{"formula": "CaRu2As2", "sg": "I4/mmm", "xc": "DFT-r2SCAN", "absolute value of eQV_zz/h at the ruthenium nucleus [MHz]": 18.4, "frequency of the uppermost Ru NQR line [MHz]": 5.53, "arsenic electric field gradient (Vzz) [×10²¹ V/m²]": 8.61, "quadrupole asymmetry parameter for arsenic": 0.00, "absolute value of eQV_zz/h at the arsenic nucleus [MHz]": 64.7, "frequency of the uppermost As NQR line [MHz]": 32.4}
{"formula": "Nb6 O16 Sr1", "sg": "Amm2, No. 38", "xc": "DFT-r2SCAN", "D_calc [g/cm3]": 5.04}
{"formula": "Rb2KCrF6", "sg": "Fm-3m", "xc": "r2SCAN+U", "paramagnetic Curie–Weiss temperature [K]": -0.93}
{"formula": "Cs1 Mo2 O8 Tl1", "sg": "P-3m1, No. 164", "xc": "DFT-r2SCAN", "Eg (r2SCAN, no SOC) [eV]": 3.68}
{"formula": "Cl3 Eu1 In1", "sg": "Cmcm, No. 63", "xc": "r2SCAN+rVV10", "energy above the convex hull [meV/atom]": 84, "cohesive energy Ec [eV/atom]": 3.84, "D_calc [g/cm3]": 4.20}
{"formula": "As3 Sc6 Se2 Te1", "sg": "C2/m, No. 12", "xc": "DFT-r2SCAN", "bare conduction-electron plasma energy Ep [eV]": 3.75, "lowest unscreened intraband plasma energy over electric-field directions [eV]": 3.07, "lowest plasmon energy [eV]": 17.66, "fraction of incident sunlight absorbed by an opaque specimen [%]": 61, "T_vis of a 10 nm film [%]": 51, "spectral width of the hyperbolic regime [eV]": 0.00}
{"formula": "stannite-type Cu2ZnSiS4", "xc": "r2SCAN with spin–orbit coupling", "hole-band spin splitting [meV]": 0.00, "valence-band spin-splitting coefficient α [eV Å]": 0.06, "conduction-band spin splitting [meV]": 0.00}
{"formula": "CsRbCd2Sb2", "sg": "P4mm", "xc": "r2SCAN+rVV10", "computed fundamental gap including spin–orbit effects [eV]": 0.00}
{"formula": "Sr3TcH7", "sg": "P63/mmc", "xc": "r2SCAN shifted to the HSE06 gap", "computed offset of the absorption onset above the band gap [eV]": 0.42, "lowest photon energy with direct absorption coefficient α_dir ≥ 10 μm⁻¹ [eV]": 3.82, "direct absorption coefficient at 589 nm [per μm]": 0.00, "ideal solar cell efficiency for a 0.5 μm thick absorber with direct absorption only [%]": 12.8}
{"formula": "Ir2 Zn1", "sg": "C2/m, No. 12", "xc": "DFT-r2SCAN", "volume per atom [Å³/atom]": 14.0}
{"formula": "Rh6 W1 Zn5", "sg": "Cmmm, No. 65", "xc": "DFT-r2SCAN", "computed band gap [eV]": 0.00}
{"formula": "Hf1 In2 Mg1", "sg": "P4/mmm, No. 123", "xc": "DFT-r2SCAN", "magnesium electric field gradient (Vzz) [×10²¹ V/m²]": 0.15, "quadrupole asymmetry parameter for magnesium": 0.00, "absolute value of eQV_zz/h at the magnesium nucleus [MHz]": 0.726, "frequency of the uppermost Mg NQR line [MHz]": 0.218, "hafnium electric field gradient (Vzz) [×10²¹ V/m²]": 19.8, "quadrupole asymmetry parameter for hafnium": 0.00}